Computed values

CaMgPd in P-62m
functional: PBEsol
phonon-limited resistivity at 300 K: 9 μΩ cm